DFT results

Within HSE06-D3(BJ)//r2SCAN+rVV10, the etch step (*Si)2(*SiI)SiI + H(g) → Si-H-Si, with the radical bridging the two atoms whose bond has parted (H• breaking the Si-Si back bond) on (2×1)-reconstructed Si(100) surface with each dimer atom capped by a single I (lateral cell size: 1.18 nm²) (remark: includes the strain of a crowded layer; its k-points omit Γ, so the gap may be too wide) is found to have a calculated gap of the thin slab with its surface states (before the step) of 1.85 eV, a highest occupied level of the slab (before the step, relative to vacuum) of -5.84 eV, a lowest unoccupied level of the slab (before the step, relative to vacuum) of -3.99 eV, a calculated gap of the thin slab with its surface states (after the step, with any gaseous product gone) of 0.66 eV, a highest occupied level of the slab (after the step, with any gaseous product gone, relative to vacuum) of -4.75 eV and a lowest unoccupied level of the slab (after the step, with any gaseous product gone, relative to vacuum) of -4.09 eV.
Within r2SCAN+rVV10, the reaction C3H7* → H* + C3H6(g) (β-hydride elimination; the group's β H atom goes to a surface Ge atom that is two bonds from its site) at the two atoms of one dimer (Ge-C3H7 and Ge-H) on Si(001)-2×1 topped by a layer of Ge and otherwise clean (computational cell spanning 2.36 nm^2) (remark: its k-points omit Γ, so the gap may be too wide) is found to have a calculated gap of the thin slab with its surface states (before the step) of 0.90 eV and a calculated gap of the thin slab with its surface states (at the transition state) of 0.78 eV.
The etch step (*N)3SiF + HF(g) → (*N)2SiF2 + *NH (HF breaking the Si-N back bond, with a neighbouring group of the surface as the proton's relay) on amorphous Si3N4 with 4.3 NH2 and 4.3 NH per nm² (at the Si that starts bonded to F at 1.60, N at 1.73, N at 1.76 and N at 1.78 Å, whose 1.78 Å bond breaks, 1.16 nm² cell) was studied in HSE06-D3(BJ)//r2SCAN+rVV10 (remark: its edge-sharing tetrahedra may be unusually reactive; one patch of a glass that a learned potential made; one site of one small amorphous model; the surface is metastable, as it has a lower form), where its calculated gap of the thin slab with its surface states (with the products adsorbed) equals 4.60 eV.
Within HSE06-D3(BJ)//r2SCAN+rVV10, the reaction O-GaEt2* + NH2 → O-GaEt(CH2CH2)* + NH3 (hydrogen abstraction by a radical; following O-H* + GaEt3 → O-GaEt2* + C2H6; the grafted Ga is bonded to one O and one OH of the surface) on α-cristobalite SiO2(101) with 4.9 single silanols per nm² (1.63 nm² cell) is found to have a calculated gap of the thin slab with its surface states (before the step) of 5.45 eV, a highest occupied level of the slab (before the step, relative to vacuum) of -6.72 eV, a lowest unoccupied level of the slab (before the step, relative to vacuum) of -1.28 eV, a calculated gap of the thin slab with its surface states (at the transition state) of 2.71 eV, a calculated gap of the thin slab with its surface states (after the step, with any gaseous product gone) of 3.02 eV and a highest occupied level of the slab (after the step, with any gaseous product gone, relative to vacuum) of -4.64 eV.
The reaction Si2H6(g) → SiH3* + SiH3* (dissociative adsorption; SiH3 goes to the N atom and SiH3 to the Al atom) at two top atoms that face each other across a trough (bare Al and bare N) on clean AlN(10-10) slab (computational cell spanning 1.23 nm^2) was studied in HSE06-D3(BJ)//r2SCAN+rVV10 (remark: its k-points omit Γ, so the gap may be too wide), where its calculated gap of the thin slab with its surface states (before the step) equals 4.17 eV, its highest occupied level of the slab (before the step, relative to vacuum) equals -6.33 eV and its lowest unoccupied level of the slab (before the step, relative to vacuum) equals -2.16 eV.
Within HSE06-D3(BJ)//r2SCAN+rVV10, the etch step (*F)2(*O)(*OH)2AlF → the surface without it + AlF3(g) (AlF3 leaving; once the site has reacted with 3 HF) on clean α-Al2O3(1-102) surface (lateral cell size: 1.22 nm²) is found to have a calculated gap of the thin slab with its surface states (before the step) of 5.81 eV, a highest occupied level of the slab (before the step, relative to vacuum) of -7.62 eV and a lowest unoccupied level of the slab (before the step, relative to vacuum) of -1.81 eV.